Formula	System	Theory	Remark	Adsorption energy before reaction (negative if bound) [eV]	Reaction energy (from the separated reactants to the product) [eV]
otherwise H-covered Si(110)	reaction AsH3(g) → AsH2* + H* (dissociative adsorption; AsH2 goes to the Si atom and H to the Ge atom) at two bonded surface atoms (bare Si and bare Ge), 1.25 nm² cell	HSE06-D3(BJ)//r2SCAN+rVV10 with a ωB97M-V cluster correction	not checked against measurements	-0.87	-2.22